Computed values

Calculations on Fe on Si's site in diamond cubic Si (Fd-3m) (charge 0, spin 2, about Cs symmetry, nucleus: Si with 3 Si at 2.34 to 2.36 Å and 1 Fe at 2.44 Å, 2.44 Å from the atom with the most spin) with DFT-HSE06 (remark: rough, as it's sensitive to the k-mesh; the isotropic part lacks core polarization) yield a ²⁹Si a_iso of 11.9 MHz and a b(²⁹Si) (A∥ = a + 2b) of 3.96 MHz.
With DFT-HSE06, we obtain for a Si vacancy complexed with O at the C position (V_{Si}–O_{C}) in 4H-CSi (4H polytype, charge +1, spin 3/2, on the hexagonal site of C and the quasi-cubic site of Si, about Cs symmetry, nucleus: Si with 4 C at 1.83 to 1.89 Å, 1.83 Å from the atom with the most spin, mean of 2 alike) (remark: a state with opposed spins is lower; not HSE06's ground state; the isotropic part lacks core polarization) a ²⁹Si a_iso of 11.3 MHz and a b(²⁹Si) (A∥ = a + 2b) of 0.20 MHz.
With DD-PBE0 on HSE06 geometries, we obtain for the F interstitial complexed with Sn at the Si position (F_{i}–Sn_{Si}) in alpha-quartz O2Si (P3_221) (charge 0, spin 1/2, about C1 symmetry, nucleus: Si with 4 O at 1.60 to 1.62 Å, 3.81 Å from the atom with the most spin) (remark: HSE06, which gave the structure, may spread the hole too far; the isotropic part lacks core polarization) a ²⁹Si a_iso of 0.30 MHz and a b(²⁹Si) (A∥ = a + 2b) of -0.35 MHz.
Calculations on a N self-interstitial (N_{i}) in beta-N4Si3 (charge 0, spin 1/2, about Cs symmetry, nucleus: Si with 4 N at 1.72 to 1.74 Å, 4.25 Å from the atom with the most spin, mean of 2 alike) with PBEsol on HSE06 geometries (remark: the isotropic part lacks core polarization) yield a ²⁹Si a_iso of -7.82 MHz and a b(²⁹Si) (A∥ = a + 2b) of -0.82 MHz.
With DFT-HSE06, we obtain for a Si vacancy (V_{Si}) in hafnon (HfO4Si) (charge -1, spin 1/2, about C1 symmetry, nucleus: Si with 4 O at 1.63 Å, 2.91 Å from the atom with the most spin) (remark: the isotropic part lacks core polarization) a ²⁹Si a_iso of -0.17 MHz and a b(²⁹Si) (A∥ = a + 2b) of -0.50 MHz.